Computed values

Compound; Space group; Functional; Remark; Energy of formation [eV per atom]; experiment
cubic CaAlF6; Fm-3m, No. 225; RPA@r²SCAN; -; -3.30; -
trigonal Ba2SrCd2; P-3m1, No. 164; r2SCAN; -; -0.24; -
orthorhombic CaNiS2; Cmcm, No. 63; PBEsol; -; -1.17; -
cubic Au3VSe4; P-43m, No. 215; PBEsol; -; -0.22; -
monoclinic sodium dititanate; C2/m, No. 12; r²SCAN+D3(BJ)-ATM; doubtful: it includes the strain energy of another functional's geometry; -2.88; Na2Ti2O5 (phase not stated): formation enthalpy -2539.7 kJ/mol (298 K)
orthorhombic Ge3C; Imm2, No. 44; LDA; doubtful: it includes the strain energy of another functional's geometry; 0.44; -
rhombohedral LiNa2BiBr6; R3, No. 146; PBEsol+D3(BJ); doubtful: it includes the strain energy of another functional's geometry; -1.45; -
orthorhombic HfTi3N4; Pmmm, No. 47; rSCAN; doubtful: it includes the strain energy of another functional's geometry; -1.97; -